Simulation summary

polar o-phase (Pca21) Hf₀.₅Zr₀.₅O₂ (100) film with 6 layers of metal ions and vacuum on both sides, c-axis polarization, alternating hafnium and zirconium planes, HF uptake of 2 per 26 Å² per side | r2SCAN+rVV10 (remark: the same calculation in HSE06 missed its lab check; sensitive to the arrangement of H; the k-mesh can miss a band edge) | ionisation potential from the bulk valence band maximum at the positively polarised face 7.50 eV | ionization energy (IE) from the bulk VBM at the face with negative polarization charge 7.68 eV
4H-carborundum (P6₃mc), N at an interstitial site, 4H polytype, neutral, 1 unpaired electron | r2SCAN | minimum nitrogen–carbon separation r_min 1.38 Å | spring constant for stretching between nitrogen and the closest carbon atom 35.4 eV/Å² | minimum nitrogen–silicon separation r_min 1.68 Å | spring constant for stretching between nitrogen and the closest silicon atom 23.6 eV/Å² | distance between N and its 2nd closest neighboring Si atom 1.71 Å | k_stretch(N–Si) for the 2nd closest Si atom to N 19.3 eV/Å²
Li adatom on free-standing 1H-TaS₂ monolayer with a Ta monovacancy | r2SCAN+rVV10 on rev-vdW-DF2 geometries (remark: this method missed its lab check; noisy, as this method makes the sheet falsely magnetic) | binding energy at the most stable site, relative to the free atom (positive = bound) 4.19 eV | energy at the top of the pass-through barrier, relative to the atom far from the sheet -3.62 eV | relative energy of the deepest site (zero: adatom on pristine sheet) -0.67 eV | energy relative to an adatom on the pristine sheet at the transition state for passing through -0.10 eV
IrO2 (P42/mnm), neutral Ir vacancy, rich limits set by the pure elements or spontaneous vacancies, ignoring other compounds | RPBE on r2SCAN geometries (remark: not checked against measurements) | defect formation energy (Ir-rich) 2.20 eV | defect formation energy (O-rich) 0.38 eV
Pt(111) with 0.9×10¹⁴ F/cm² on its terrace, etch step *PtF4 + *F → PtF5(g) (the Pt is an adatom, and takes F from the terrace), 1.07 nm² supercell | RPBE//r2SCAN+rVV10 (remark: not checked against measurements; its electronic state is in doubt) | transition-state energy relative to the initial state of the path 0.90 eV | E_TS − E_products(ads) 0.59 eV
wurtzite-structure ZnO containing 4.17 at.% sodium and 4.17 at.% gallium relative to total cations, 0 GPa, Zn₄₄Na₂Ga₂O₄₈ quasirandom supercell, single configuration, one polar domain | LDA (remark: not checked against measurements) | elastic modulus C11 213 GPa | elastic modulus C12 133 GPa | elastic modulus C13 118 GPa | elastic modulus C33 225 GPa | elastic modulus C44 37 GPa
clean NiSi(010) (Pnma setting, b the shortest axis), C atom (in C4H10AlO; bonded to 3 H and C; one of 2 alike) of reacted AlMe2(OiPr) (split into C4H10AlO (on Ni and Si) and CH3 (on Si)), adsorbate coverage of 0.44 per nm² | r2SCAN on r2SCAN+rVV10 geometries (remark: the thin slab distorts; the surface is metastable, as it has a lower form; other products may be lower) | initial-state Bader charge of C (no core hole) -0.02 e | net Bader charge of the core-ionized carbon atom, core-hole charge included -1.12 e | Bader electrons gained by the adsorbate upon core-hole creation (overestimates the charge transfer) 0.34 | spread of initial-state C 1s binding-energy shifts over like sites (maximum minus minimum) 0.28 eV
180° ferroelectric domain wall parallel to (100) in the polar orthorhombic (Pca2_1) phase of Hf₀.₅Zr₀.₅O₂, with the tetragonal pattern reversed and the polar layers in register, cations ordered in planes that alternate along c, at -2% biaxial strain across the polar axis | r2SCAN+rVV10 (remark: not checked against measurements) | γ_DW 159.7 mJ/m² | collective domain-wall motion barrier (one step, O crossing the cation plane) 48.9 mJ/m² | field that removes the barrier for the whole wall to move at 0 K (with oxygen crossing the cation plane) 3.9 MV/cm | polarization difference across the wall, with oxygen crossing the cation plane 131.5 μC/cm2 | wall-normal expansion -5 pm
O_i in amorphous InGaZnO₄ generated with a cooling rate of 270 K/ps, at a site where it rests at charge 0 as a peroxide ion, with O bonded to Ga at 1.95 Å, Zn at 2.02 Å, and O bonded to Zn at 1.95 Å, In at 2.15 Å, Fermi level at the conduction band minimum, against ½O2 | r2SCAN (remark: a learned potential made the glass; not checked against measurements, and a related check on crystals missed; a single hole may be bound too weakly; one site in one model) | E_f (q = -1) -0.14 eV
clean Ru(0001), reaction [C5H6O2]H* + Ta(NMe2)5 → [C5H6O2]Ta(NMe2)4* + HNMe2 (Ta(NMe2)5 = pentakis(dimethylamido)tantalum) at a full inhibitor layer of acetylacetone (enol) (bound by Hacac → C5H7O2* + ½ H2; 2.5 per nm²), surface cell area 1.57 nm², p = 10 Pa | transition-state theory on r2SCAN+rVV10 (remark: not checked against measurements; with estimated vibrations) | activation energy from the local Arrhenius slope for gaseous product desorption at 250 °C 0.78 eV | log10 of the attempt frequency for desorption of the volatile product in s⁻¹ at 250 °C 17.1 | log10 k_des (k_des in s⁻¹) for the gaseous product at 250 °C 9.6
cristobalite-like germanium(IV) selenide (I4̄2d), Cl at the Se position, μ_i = μ_i(pure element) for every species | HSE06 (remark: not checked against measurements) | defect formation enthalpy with the Fermi energy at midgap 0.25 eV | stable charge state q at midgap E_F 1 e | formation energy in the +1 charge state with the Fermi level at the valence band maximum -0.99 eV | formation energy in the -1 charge state with the Fermi level at the valence band maximum 1.78 eV
Cp adsorbed on Rh(111) precovered with 7.9 CO per nm², 1.01 nm² cell | r2SCAN+rVV10//rev-vdW-DF2 (remark: the same calculation in rev-vdW-DF2 missed its lab check on clean surfaces; the slab's lower magnetic state isn't used) | E_f (vs. CH₄(g), H₂(g)) 4.22 eV | ΔE_ads relative to the clean surface (positive = weaker adsorption) 0.21 eV
monoclinic hafnium dioxide (P2₁/c), As at the O position, O site with 4 Hf ligands, mean bond length 2.20 Å, net spin moment 0 μB when the charge is +5 and 1 μB when it is +4, metastable geometry at charge +5 | HSE06 (remark: it has rearranged away from the named sites; one charge is never the lowest (negative U); an unsure charge correction) | trap level E_t − E_v (5+/4+) 1.55 eV | trap depth E_c − E_t (5+/4+) 4.17 eV
electron-induced dipolar dissociation of gaseous MnF₄ into F⁻ and MnF₃⁺ | PBE0-D3(BJ)//ωB97X-D3(BJ) (remark: not checked against measurements) | minimum energy thermochemically required for the reaction at 0 K 10.78 eV
GaN (gallium(III) nitride), Zn at the Ga position, charge 0, spin 1/2, about Cs symmetry, nucleus: Zn with 4 N at 1.98 to 2.15 Å, part of the defect, 2.15 Å from the atom with the most spin | PBEsol on HSE06 geometries (remark: the isotropic part lacks core polarization) | ⁶⁷Zn isotropic hyperfine interaction A_iso -13.7 MHz | ⁶⁷Zn dipolar hyperfine coupling T (A∥ = a_iso + 2T) 4.63 MHz
isolated Mg⁰–W⁰ atom pair, lowest state found, referenced to the free atoms | scalar-relativistic r2SCAN (remark: not checked against measurements; lacks spin-orbit coupling, which matters here) | interaction potential at an internuclear distance of 2.6 Å -0.714 eV